Computed values

the reactant complex of the gas-phase oxidative addition Ru(cod)(CO)2 + SiH2Cl2 → RuH(SiHCl2)(cod)(CO)2, singlet; cod: 1,5-cyclooctadiene | PW6B95-D3(BJ)//ωB97X-D3(BJ) (remark: not checked against measurements) | enthalpy at 298 K with respect to the infinitely separated reactants: -29.5 kJ/mol
monolayer SnS2 supported by a polar CuGaP2Se6 monolayer, polar dipole away from SnS2 → toward SnS2, √3×√3 on 1×1 rotated 30°, polar layer strained | optB86b-vdW (remark: not checked against measurements; sensitive to the choice of valence shells) | change in areal energy density: -1.08 meV/Å²
pristine copper (111) substrate, Al atom (in C4H10AlO; bonded to O and C, and to 3 Cu of the surface) of the adsorbed product of the step AlMe2(OiPr) → AlMe(OiPr)* + Me*, at a coverage of 1.14/nm² | r2SCAN+rVV10 (remark: the product may have lower forms) | d_Al-O: 1.77 Å | d_Al-C: 1.95 Å | min. Al-Cu bond length (to surface): 2.43 Å | largest Al(adsorbate)–Cu(surface) bond distance: 2.92 Å | height above the topmost non-hydrogen atom of the adsorbate-free surface: 2.0 Å
V_Si + 4 H near the Si4O5N2/Si(001) interface, 1.0 Å from interface 1 on the Si side | HSE06 (remark: one site in one model; shallow levels aren't counted) | stable defect charge state q from VBM to CBM of Si: 0.00 e
4H-SiC (space group P63mc), Pd on Si's site, 4H polytype, charge +1, spin 1/2, on the hexagonal site of Si, about C3v symmetry, nucleus: Pd with 4 C at 2.02 to 2.09 Å, part of the defect, 2.09 Å from the atom with the most spin | DD-PBE0 on HSE06 geometries | spin density integrated over the atom's Voronoi cell: 0.258 electrons
GaN(0001), with NH2 on three in four of the top Ga atoms and NH3 on the rest, after replacing 1.0 NH2 per nm² by Cl, 1.05 nm² cell | r2SCAN+rVV10 (remark: the polar slab has an unscreened field) | E_v of the slab's upper half relative to E_vac: -5.59 eV | conduction band edge of the slab's upper half on the absolute (vacuum) scale: -2.07 eV
β-Ga2O3 (space group C2/m, #12), Mg-Cl pair (Mg_Ga–Cl_O), charge +1, spin 1/2, on the O site with 3 Ga at a mean 1.91 Å and the Ga site with 6 O at a mean 2.00 Å, about C1 symmetry, nucleus: O with 3 Ga at 1.84 to 1.95 Å, 3.08 Å from the atom with the most spin | HSE06 | ¹⁷O HFC principal value A_ii (lowest in magnitude): 0.24 MHz | ¹⁷O A-tensor eigenvalue of intermediate magnitude: 0.34 MHz | principal component of A(¹⁷O) with the largest absolute value: -10.4 MHz | core-polarization contribution to the ¹⁷O isotropic hyperfine coupling constant: 2.77 MHz
hydroxylated monoclinic HfO2 (-111) facet with 2.3 terminal OH and 2.3 μ-OH groups per nm², C atom (in C12H29N3Ta; bonded to 2 H, N and C; one of 4 alike) of the adsorbed product of the step O-H* + Ta(NtBu)(NEt2)3 → O-Ta(NtBu)(NEt2)2* + HNEt2, at a coverage of 0.76/nm² | PBEsol ΔSCF on r2SCAN+rVV10 geometries (remark: its lab check passed, but had no case like this; the product may have lower forms) | C 1s binding energy (referenced to the vacuum level of the adsorbate-free surface, calibrated to one measured line): 290.35 eV
Si(100)-p(2×2) (clean, buckled dimers), N atom (in C12H29N3Ta; bonded to C and Ta, and to Si of the surface) of reacted Ta(NtBu)(NEt2)3 (split into C12H29N3Ta (on Si) and C4H10N (on Si)), at a coverage of 0.42/nm² | r2SCAN+rVV10 (remark: other products may be lower) | d_N-C: 1.49 Å | d_N-Ta: 1.93 Å | N–Si bond length to the surface: 1.82 Å | height above the topmost non-hydrogen atom of the adsorbate-free surface: 1.5 Å
aqueous-phase scission of the silicon–oxygen bond in SiF3-OSi(OH)3 (a molecular model for SiO2) by HF, associative attack at 1 molar etchant, with 2 more water molecules included explicitly | ωB97M-V/C-PCM//B3LYP-D4 (remark: this method missed its lab check) | Gibbs free energy of association of the separated reactants into the reactant complex at 25 °C: 23.3 kJ/mol | first transition-state free energy with respect to infinitely separated reactants (silicon–fluorine bond formation and hydrogen transfer, 25 °C): 46.3 kJ/mol | free-energy difference at 25 °C (first intermediate, an adduct, minus separated reactants): 19.8 kJ/mol | Gibbs free energy of TS2 (Si–O bond formation with H transfer) relative to the separated reactants at 25 °C: 55.9 kJ/mol | Gibbs free energy of the second intermediate (adduct) relative to the separated reactants at 25 °C: 16.6 kJ/mol | Gibbs free energy of TS3 (Si-O bond cleavage and H transfer) relative to the separated reactants at 25 °C: 36.4 kJ/mol
added Sb atom in a-SiBCN (8% H), 0 charge state, average over supercells | r2SCAN (remark: the glass is a bond-switching model; the guest binds to a flaw of the glass in some cells) | Q_Bader(Sb) at the initial minimum of the migration path: 0.51 e | total spin magnetic moment at the initial NEB endpoint: 1 μB | first-neighbor distance of Sb at the starting point of the migration path: 2.11 Å | network deformation energy of the glass in the initial configuration of the diffusion hop: 0.70 eV
amorphous InGaZnO4 with 6.9 OH per nm², C atom (in C8H20N2OTa; bonded to 3 H and C; one of 5 alike) of the adsorbed product of the step O-Ta(NtBu)(NEt2)2* + H2O → O-Ta(NtBu)(NEt2)(OH)* + HNEt2 (earlier: Ta(NtBu)(NEt2)3 binds at O-H and loses NEt2 as HNEt2), coverage 0.86 per nm² | HSE06 ΔSCF on r2SCAN+rVV10 geometries (remark: not checked against measurements; one small patch, and a learned potential made the glass; the surface is metastable, as it has a lower form; the product may have lower forms) | core-level C 1s binding-energy shift (relative to C bonded to 3 H and C in gaseous Ta(NtBu)(NEt2)3, C-C 1.53 Å): -0.63 eV
GaEt3 adsorbed on α-cristobalite SiO2(101) with 4.9 F per nm², coverage 0.61 per nm², intact | r2SCAN+rVV10 (remark: not checked against measurements) | E_slab+ads − E_slab − E_ads,free: -0.61 eV
Ni3Si (space group Pm-3m), Ti on Ni's site, rich limits set by the pure elements or spontaneous vacancies, ignoring other compounds | RPBE on r2SCAN geometries (remark: not checked against measurements) | defect formation energy of dissolved Ti, Ni-rich chemical potentials, bulk Ti reference: -0.12 eV | defect formation energy of dissolved Ti, Si-rich chemical potentials, bulk Ti reference: -0.69 eV
GaP, vacancy-Te pair (V_Ga–Te_P), charge -1, spin 1/2, about Cs symmetry, nucleus: Ga with 4 P at 2.33 to 2.39 Å, 5.88 Å from the atom with the most spin, mean of 2 alike | PBEsol on HSE06 geometries | spin density integrated over the atom's Voronoi cell: 0.011 electrons
Al- and W-codoped o-Hf0.5Zr0.5O2 (Pca2₁), Al at 12.5% and W at 6.25% of the cation sublattice, σ = 0, one Hf13Zr13Al4W2O64 SQS supercell, coherent polarization reversal with polar/spacer layer exchange | PBEsol (remark: the same calculation in r2SCAN+rVV10 missed its lab check; another path to the same state is lower; real films switch at far lower fields) | ideal coercive field from the steepest point of the switching energy profile, forward: 4.8 MV/cm | intrinsic E_c from the steepest slope of the path (backward): 7.8 MV/cm